First-principles data

- tetragonal TiV5Pd2 in #115: DFT-r2SCAN reflectance trough wavelength 390 nm, R at the reflectance dip 52 %
- rhombohedral Sr2MgAl3 in #166: DFT-r2SCAN reflectance trough wavelength 510 nm, R at the reflectance dip 53 %
- orthorhombic BaAg2AlS4 in #23: DFT-r2SCAN reflectance trough wavelength 550 nm, R at the reflectance dip 11 %
- tetragonal TiTa in #129: DFT-r2SCAN reflectance trough wavelength 520 nm, R at the reflectance dip 42 %
- orthorhombic Ba4CaMg3 in #47: DFT-r2SCAN reflectance trough wavelength 460 nm, R at the reflectance dip 45 %
- La6RhIr2N in R3: DFT-r2SCAN reflectance trough wavelength 650 nm, R at the reflectance dip 41 %
- hexagonal Ta4InGeC2 in #187: DFT-r2SCAN reflectance trough wavelength 480 nm, R at the reflectance dip 45 %
- SrPdAlSi2 in I-4m2: DFT-r2SCAN reflectance trough wavelength 590 nm, R at the reflectance dip 41 %
- tetragonal Ir4InSn6 in #121: DFT-r2SCAN reflectance trough wavelength 670 nm, R at the reflectance dip 40 %
- cubic Sc7In in #225: DFT-r2SCAN reflectance trough wavelength 470 nm, R at the reflectance dip 39 %
- tetragonal LaIr2GaGe in #129: DFT-r2SCAN reflectance trough wavelength 620 nm, R at the reflectance dip 44 %
- trigonal Ti2C in #164: DFT-r2SCAN reflectance trough wavelength 600 nm, R at the reflectance dip 37 %
- rhombohedral Ca2Ir3Ga in #166: DFT-r2SCAN reflectance trough wavelength 740 nm, R at the reflectance dip 61 %
- hexagonal SrZrZn4 in #191: DFT-r2SCAN reflectance trough wavelength 660 nm, R at the reflectance dip 48 %
- rhombohedral SrMgAg4Zn2 in #166: DFT-r2SCAN reflectance trough wavelength 460 nm, R at the reflectance dip 45 %
- tetragonal Sc2Ru5AlB2 in #127: DFT-r2SCAN reflectance trough wavelength 530 nm, R at the reflectance dip 36 %
- cubic DyPo in #225: r2SCAN+rVV10 reflectance trough wavelength 510 nm, R at the reflectance dip 14 %
- tetragonal MnRuSi2 in #123: DFT-r2SCAN reflectance trough wavelength 720 nm, R at the reflectance dip 31 %
- monoclinic La4Ir2Cu in #12: DFT-r2SCAN reflectance trough wavelength 460 nm, R at the reflectance dip 38 %
- BaPdCuSi in R3m: DFT-r2SCAN reflectance trough wavelength 390 nm, R at the reflectance dip 24 %
- tetragonal SrMgPdSn2 in #119: DFT-r2SCAN reflectance trough wavelength 670 nm, R at the reflectance dip 41 %
- AcThPt2 in R-3m: DFT-r2SCAN reflectance trough wavelength 420 nm, R at the reflectance dip 23 %
- Ba2PdAl3 in P63/mmc: DFT-r2SCAN reflectance trough wavelength 600 nm, R at the reflectance dip 47 %
- hexagonal SrYPt2As2 in #194: DFT-r2SCAN reflectance trough wavelength 430 nm, R at the reflectance dip 28 %